With HSE06, we obtain for the (110) face of rutile vanadium(IV) oxide (12.8 Å film) a VBM depth below vacuum of 7.1 eV.

With HSE06, we obtain for the (11-20) face of Co$_{2}$Ag$_{3}$Cu in P3m1, #156 (6.7 Å film) (remark: doubtful: it includes the strain energy of another functional's geometry) a surface energy of 0.8 J m⁻².